crystal  symmetry  system  functional  electronic DOS in a window of about ±0.2 eV centered on the Fermi energy [states/eV per atom]  ΔE vs. the undeformed cell [meV atom⁻¹]  average in-plane stress (σxx + σyy)/2 (tensile > 0) [GPa]
NbTi3Si4  Pmmm  +1.5% biaxial strain in the (100) plane  PW91  0.635  3.800  2.936